DFT results

## SnSi2 (space group I4/mmm), neutral Si vacancy, 27-atom cell, Sn-rich
SevenNet-0 (machine-learned potential) results
defect formation enthalpy ΔHf: 0.4 eV